Simulation summary

compound & symmetry & case & functional & remark & result \\
\hline
LiCr$_4$Mn$_3$O$_{12}$ & Im$\bar{3}$ & - & r²SCAN & - & largest spin moment on one atom 3.820 μB \\
CoCu3 & Cmmm & - & SevenNet-0 (machine-learned potential) & without LO-TO splitting & highest zone-center phonon frequency 239 cm-1 \\
GeSiN$_2$O & Cm & under uniaxial strain of +2.4% in the [001] direction & GGA-PBEsol & - & volume 13 Å³/atom \\
Ga$_2$Se$_2$Te & R$\bar{3}$m & - & LDA & - & bulk modulus 43 GPa \\